Simulation summary

formula & space group & method & ΔE(VB1–VB2) [eV] \\
\hline
orthorhombic Zn(AsF6)F & Imma & DFT-r2SCAN & 0.44 \\